First-principles data

When the recoil ejection of O from the surface of bare rutile GeO2(110) (kick along the outward normal to the O atom, which has 2 O-Ge bonds to the surface and is outermost, 1.07 nm² cell at 0 K) is calculated with r2SCAN molecular dynamics (remark: not checked against measurements), the outward kinetic energy left to the O once it has escaped (estimated after a recoil of 7.282 eV) is 0.25 eV and the outward kinetic energy left to the O once it has escaped (estimated after a recoil of 9.396 eV) is 2.53 eV.
When the recoil ejection of O from the surface of monolayer of MoS2, then modified (S replaced by O: 0.7 per nm²) (kick along the outward normal to the O atom, which has 3 O-Mo bonds to the surface and lies 0.54 Å below the highest atom, 1.40 nm² cell at 0 K) is calculated with r2SCAN molecular dynamics (remark: not checked against measurements), the outward kinetic energy left to the O once it has escaped (estimated after a recoil of 7.756 eV) is 0.48 eV, the outward kinetic energy left to the O once it has escaped (estimated after a recoil of 8.058 eV) is 0.79 eV, the outward kinetic energy left to the O once it has escaped (estimated after a recoil of 8.697 eV) is 1.48 eV and the outward kinetic energy left to the O once it has escaped (estimated after a recoil of 10.13 eV) is 2.96 eV.
We ran r2SCAN molecular dynamics on the recoil ejection of O from the surface of bare α-quartz SiO2(0001), closed by siloxane bridges (kick along the outward normal to the O atom, which has 2 O-Si bonds to the surface and is outermost, 1.44 nm² cell at 0 K) (remark: not checked against measurements) and found that its outward kinetic energy left to the O once it has escaped (estimated after a recoil of 10.5 eV) is 0.07 eV and its outward kinetic energy left to the O once it has escaped (estimated after a recoil of 12.94 eV) is 3.10 eV.